## LiScNiSi in F-43m
PBEsol+DMFT results
largest local d moment surviving at long times in the paramagnet: 0.000 μB
maximum instantaneous local moment of a d shell: 0.997 μB

## Ti2WB2 in P4/mbm
HSE06 results
remark: without LO-TO splitting
maximum zone-center phonon frequency (no LO-TO splitting): 671 cm⁻¹